Simulation summary

* gas-phase H₂O activation by MoCl₄ through oxidative addition to yield MoH(OH)Cl₄: ωB97M-V//ωB97X-D3(BJ) (remark: this method missed its lab check on transition metals' reaction enthalpies) H(products) − H(reactants) at 298 K 135.4 kJ mol⁻¹, ΔG_rxn (100 °C, 1 bar) 195.2 kJ mol⁻¹, ΔG_rxn (200 °C, 1 bar) 210.9 kJ mol⁻¹, ΔG_rxn (300 °C, 1 bar) 226.4 kJ mol⁻¹, ΔG_rxn (400 °C, 1 bar) 241.6 kJ mol⁻¹
* CHD* on Ru(101̄5), chd: 1,3-cyclohexadiene: RPBE//rev-vdW-DF2 (remark: the same calculation in rev-vdW-DF2 missed its lab check) chemisorption or physisorption energy (negative if bound) -1.60 eV, energy of formation from CH₄(g) and H₂(g) 5.66 eV
* layered hexagonal phase of Al₀.₇₅Sc₀.₂₅N with a lanthanum cation fraction of 8.33%, constrained to stay flat, no applied stress, one SQS realization with cell contents Al₃₂Sc₁₂La₄N₄₈: r2SCAN+rVV10 V/N_cation 23.05 Å^3, ratio of lattice constants c/a 1.253
* gas-phase reaction W(NtBu)2(OtBu)2 → W(NtBu)2(OtBu) + OtBu: ωB97M-V//PBE0-D3(BJ) (remark: not checked against measurements) bond dissociation enthalpy (BDE) at 298 K 429.0 kJ mol⁻¹, reaction Gibbs energy, Δ_rG, at T = 298 K and p = 1 bar 361 kJ mol⁻¹, reaction Gibbs energy, Δ_rG, at T = 500 K and p = 1 bar 313 kJ mol⁻¹, reaction Gibbs energy, Δ_rG, at T = 700 K and p = 1 bar 265 kJ mol⁻¹
* surface reaction CH₃CHC(O)CHCHCHC(ads) + O(ads) → CH₃CHC(O)CCHCHC(ads) + OH(ads) on Ir(111): harmonic transition-state theory on rev-vdW-DF2 (remark: this method missed its lab check on barriers) base-10 logarithm of the per-site forward rate constant in s⁻¹ at 200 °C and unit coverages 1.9, base-10 logarithm of the per-site forward rate constant in s⁻¹ at 300 °C and unit coverages 3.9, base-10 logarithm of the per-site forward rate constant in s⁻¹ at 400 °C and unit coverages 5.3, 300 °C reverse rate constant per site at unit coverages, log10(k/s⁻¹) 7.4
* amorphous SiO₂ with 4.1 OH/nm², reaction O-[C3H9Si]* + RuCpEt(CO)2 → O-Ru(C5H5)(CO)2* + [C3H9Si]Et (RuCpEt(CO)2 = dicarbonyl(cyclopentadienyl)(ethyl)ruthenium) at a full inhibitor layer of (dimethylamino)trimethylsilane (bound by SiMe3(NMe2) + H* → SiC3H9* + C2H7N; 2.8 per nm²), less one molecule per cell,, in-plane cell area 1.45 nm², pressure of the gas 10 Pa: transition-state theory on optB88-vdW//r2SCAN+rVV10 (remark: not checked against measurements; from a constrained structure, not a true saddle; one patch of a glass that a learned potential made; the slab has a lower form; with estimated vibrations) decadic logarithm of the rate coefficient in s⁻¹ for reaction out of the adsorbed state at 250 °C -36.1
* SiCO glass without hydrogen (carbon content 9 at.%, represented by Si₄₂C₁₀O₆₄), reaction Si-O + HF → Si-F + H-O of one molecule with one Si-O bond, site selected as typical, Si–O distance 1.63 Å, first shell of 4 O for the attacked Si and 2 Si for the leaving O, Si–O–Si = 134°: r2SCAN on r2SCAN+rVV10 geometries (remark: not checked against measurements; the glass is a bond-switching model) reactant complex energy with respect to the isolated molecule and the empty glass -0.26 eV
* aqueous NH3, singlet: B3LYP-D4/C-PCM with no outer waters d(N–H) of the most positively charged hydrogen 1.023 angstrom, zero point energy E_ZP 88.7 kJ mol⁻¹
* gas-phase dissociation LiMe⁺ → Li + CH3⁺: ωB97M-V//ωB97X-D3(BJ) (remark: not checked against measurements) ΔE_diss(0 K) 4.96 eV
* aqueous conversion of [Ta(C3H2O4)(OH)3(H2O)] (distorted octahedral, singlet, ligand bound by 2 carboxyl O) to [Ta(C3H3O4)(OH)4(H2O)] (octahedral, singlet, ligand bound by 1 carboxyl O, protonated at carboxyl O), balanced by liquid water; ligand, in any protonation state: malonate: r2SCAN-D4/SMD//B3LYP-D4 with no outer waters (remark: not checked against measurements) standard Gibbs free energy change at 25 °C 8.4 kJ mol⁻¹
* regular Zn-O bonding site near the all-amorphous interface of SiO₂ on InGaZnO₄, 0.6 Å into the amorphous SiO2 from interface 1, total charge 0, reaction: among the atoms of Zn-O + NH3, a step that breaks In-O, In-O, Zn-O, Zn-O, Zn-O, Si-N and N-H and forms In-O, Zn-N, Zn-O, Zn-N and O-H: HSE06 + transition-state theory with a kT/h prefactor (remark: one path at one site in one model; a more direct path may be much lower; may include a change elsewhere in the stack; not checked against measurements) log10(k_f/s⁻¹) with zero-point energy correction at 125 °C -39.5, log10(k_f/s⁻¹) with zero-point energy correction at 400 °C -17.9, log10 of the reverse-reaction rate per second with zero-point vibrational energy correction, 125 °C -9.1, log10 of the reverse-reaction rate per second with zero-point vibrational energy correction, 400 °C 0.1
* CH₃C(C)NH₂* → CH₃C(C)NH* + H* on Rh(111): RPBE//rev-vdW-DF2 (remark: not checked against measurements) energy change of the surface reaction, each species adsorbed on its own 0.09 eV
* interstitial H in amorphous Ga2O3, Fermi level at the conduction band minimum, against ½H2: HISS (remark: a learned potential made the glass; not checked against measurements) formation energy standard deviation among defect sites, charge +1 0.23 eV, formation energy standard deviation among defect sites, charge -1 0.39 eV, σ(E_form) over sites (q = -1, hydride only at q = -1) 0.41 eV
* bare W(110) slab, reaction SiMe(NMe2)3 → SiMe(NMe2)2* + NMe2* (SiMe(NMe2)3 = tris(dimethylamino)(methyl)silane), A = 1.13 nm² per cell: rev-vdW-DF2//r2SCAN+rVV10 (remark: r2SCAN+rVV10 missed its lab check on barriers) activation barrier relative to the adsorbed state 0.05 eV, energy of the transition state with respect to the separated reactants -1.56 eV
* polar orthorhombic (Pca21) Hf0.5Zr0.5O2 with Ga on 6.25% of the cation sites and compensating vacancies on 1.56% of the O sites, (111) film at +1% biaxial strain, one quasi-random Hf15Zr15Ga2O63 cell, lowest unconstrained path found for polarization reversal in 32 formula units: LDA (remark: not checked against measurements) switching barrier E_b 31.9 meV per formula unit
* SiI₃ on the Co/Si-terminated (110) surface of CoSi₂: RPBE//rev-vdW-DF2 (remark: the same calculation in rev-vdW-DF2 missed its lab check; some starts fell apart, so it may be short-lived) formation energy relative to HI(g), SiH₄(g) and H₂(g) -2.49 eV
* initially bare (110)-oriented rutile TiO₂ after a surface uptake of 7.8 × 10¹⁴ HCl/cm², removal of one surface atom as TiCl4(g), surface area of 1.15 nm² per cell: rev-vdW-DF2//r2SCAN+rVV10 (remark: not checked against measurements; a rebuilt layer, which a real surface needn't reach; an upper bound; sensitive to the slab's thickness) energy of removal at the most favourable site found, using surface ligands where any are needed 1.13 eV
* Si(100) (2×1) reconstructed surface with every dimer atom capped by one H, reaction Si-H* + PH2(tBu) → Si-PH(tBu)* + H2 (PH2(tBu) = (tert-butyl)phosphine), A = 1.18 nm² per cell: r2SCAN+rVV10 (remark: not checked against measurements) energy of the separated products relative to the separated reactants -0.35 eV
* bare Cu(111), reaction [C4H9S]* + HfCp2Cl2 → Cl* + [C4H9S]Hf(C5H5)2Cl (HfCp2Cl2 = dichlorobis(cyclopentadienyl)hafnium) at a full inhibitor layer of butanethiol (bound by BuSH → C4H9S* + ½ H2; 6.1 per nm²), 1.48 nm² cell: optB88-vdW//r2SCAN+rVV10 (remark: not checked against measurements; a structure isn't fully relaxed; an inhibitor lifts off the surface, over an unknown barrier; from a constrained structure, not a true saddle; its electronic state is in doubt) energy of the transition state with respect to the separated reactants 2.05 eV, activation barrier relative to the adsorbed state 2.70 eV
* La/Nb co-substituted Pca2₁ HfO₂ (La on 6.25% of cation sites, Nb on 6.25% of cation sites), single-domain (001) epitaxial film at -2% in-plane biaxial strain, single Hf₂₈La₂Nb₂O₆₄ SQS, 1 ∥ long axis, 3 ∥ polarization defined relative to the fluorite phase: r2SCAN (remark: not checked against measurements) C11 427 GPa, C22 411 GPa, C33 415 GPa, C23 155 GPa, C13 138 GPa, C12 187 GPa
* otherwise H-covered 4H-SiC(000-1), reaction H(g) + NH2* → NH* + H2(g) (abstraction by a radical) at a surface C atom, a neighbouring C bears H, 0.98 nm² cell: HSE06-D3(BJ)//r2SCAN+rVV10 (remark: r2SCAN+rVV10 missed its lab check on barriers; no saddle was found) overall energy barrier including desorption (largest rise from any state to a subsequent one) 0.09 eV
* gas-phase reaction Al(N(CH3)2)2Cp → AlCp + CH3N(CH3)N(CH3)CH3: RPBE//PBE0-D3(BJ) (remark: not checked against measurements) 298 K enthalpy of reaction 208.7 kJ mol⁻¹
* amorphous Al2O3 between W(110) electrodes with 6.2 more O per nm², W atom (bonded to 2 O at 2.14 to 2.41 Å, 1 Al at 2.62 Å and 7 W at 2.63 to 3.18 Å; in the electrode's outer plane) in a stack: r2SCAN (remark: one small model of the interface; the stack has a lower, rebuilt form) Bader partial charge q of tungsten (ground state) -0.03 e
* the gas-phase dissociative electron attachment e⁻ + SiH2BrI → SiHBrI⁻ + H: CCSD(T)//ωB97X-D3(BJ) (remark: not checked against measurements) thermochemical threshold E_th(0 K) 1.06 eV
* freestanding (001)-oriented ZrO₂ thin film 6 cation layers thick, cut from the ferroelectric orthorhombic Pca2_1 phase, polar axis c, in-plane lattice relaxed, with areas as cut, with 1 × (OH⁻ added on the positive face and H⁺ added on the negative face) per 27 Å² cell: PBEsol on r2SCAN+rVV10 geometries (remark: not checked against measurements; rough, as the bare film leaves this phase) ΔE per surface charge pair added by H₂O uptake, vs. the bare slab (negative if favorable) 0.832 eV
* beta-Si₃N₄, V_Si center, most stable geometry for each charge state: HSE06 (remark: not checked against measurements) relaxation volume ΔV_rel of the -2 charge state, Fermi energy at the valence band edge -1.2 Å^3, relaxation volume for q = -2, E_F at the CBM -5.6 Å^3, dE_f/dε_∥ ((001) biaxial strain, tension positive, charge state -2, E_F = E_VBM) 118 meV/%, minimum ∂E_form/∂ε over orientations, uniaxial tension along [100] with lateral relaxation, charge state -2, Fermi level at E_v -36 meV/%, formation energy change per unit tensile strain under [100] uniaxial stress, highest value over orientations, q = -2, E_F at the valence band maximum 98 meV/%
* a C dangling bond (backed by three C, a C on a Si site of the top layer) near the interface of SiO2 on the polar faces of 4H-SiC (model 4), 0.9 Å into the 4H-SiC from interface 1, the Si face, (0001), of 4H-SiC against SiO2, total charge 0, reaction: C• + H2S → C-SH + H: HSE06 (remark: one path at one site in one model; the released atom ends up bonded, not free; not checked against measurements) initial-state energy on the reaction path, measured from the bare neutral dangling bond and isolated H₂S 1.50 eV, saddle-point energy relative to the neutral dangling bond and H₂S at infinite separation 2.52 eV, energy of the final state with respect to the neutral dangling bond plus free H₂S 0.20 eV
* O atom transfer from adsorbed HCO to the Si-terminated (112) surface of tetragonal WSi₂, leaving CH*: RPBE//rev-vdW-DF2 activation energy from the adsorbed reactant 0.74 eV
* initially bare (010) surface of α-MoO₃ after O → 2 F exchange at 10.8 O sites per nm², surface area of 1.29 nm² per cell: HSE06//r2SCAN+rVV10 (remark: a rebuilt layer, which a real surface needn't reach; the slab may be too thin) E_v of the slab's upper half relative to E_vac -9.35 eV, lowest unoccupied state in the upper half of the slab, referenced to the vacuum level -5.97 eV
* Hf₀.₅Zr₀.₅O₂:Ge (Pca2₁, Ge on 6.25% of cation sites), (001) film, biaxial strain ε = -1%, one Hf₁₅Zr₁₅Ge₂O₆₄ quasirandom cell, lowest-lying unconstrained +P to −P path found, 32 f.u.: LDA (remark: not checked against measurements) switching barrier E_b 17.8 meV per formula unit
* a-SrTiO₃, reaction Ti-O + H2O → Ti-OH + H-O of one molecule with one Ti-O bond, for cleavage of one typical 1.83 Å bond between the Ti under attack (bound to 5 O) and the departing O (bound to 2 Ti and 2 Sr, at 90°, 94° and 129° to that bond): rev-vdW-DF2 on r2SCAN+rVV10 geometries (remark: barely checked against measurements; a learned potential made the glass; other bonds change too; probably about 0.2 eV too low, to judge by coupled cluster on molecules; the search is unsure in glasses with a metal; includes the molecule's move from another atom, where it may react more easily; the attacked bond doesn't fully break) activation energy relative to the molecule's lowest-energy state next to the bond 0.91 eV
* free pair of neutral tin and barium atoms, pair energy minus the sum of the isolated-atom energies, lowest state found: scalar-relativistic MP2 (remark: not checked against measurements) interaction energy at a separation of 0.45 Å 5021.7 eV, interaction energy at a separation of 0.5 Å 3700.4 eV, interaction energy at a separation of 0.6 Å 2056.9 eV, interaction energy at a separation of 0.7 Å 1223.9 eV, interaction energy at a separation of 0.8 Å 778.6 eV, interaction energy at a separation of 0.9 Å 496.1 eV